Simulation summary

Compound  Symmetry  System  Functional  Remark  Seebeck coefficient at 600 K (doping 1e+18 per cm³) [μV/K]  Seebeck coefficient at 600 K (doping 1e+19 per cm³) [μV/K]  Seebeck coefficient at 600 K (doping 1e+20 per cm³) [μV/K]  Seebeck coefficient at 600 K (doping 1e+21 per cm³) [μV/K]
orthorhombic Ag₂GeTeS₂  Imm2  p-type carriers  r2SCAN with spin–orbit coupling  The undoped crystal's own electrons and holes change the coefficient by 10 μV/K or more up to 10¹⁸ per cm³ at 600 K and up to 10¹⁹ at 900 K, and the second set's often at heavier doping and lower temperature too. Those values, of which some even have their sign reversed, hang on the gap, and on giving electrons and holes the same relaxation time. r2SCAN usually makes a gap too narrow. HSE06 gives these bands a gap of 0.97 eV  267  365  187  64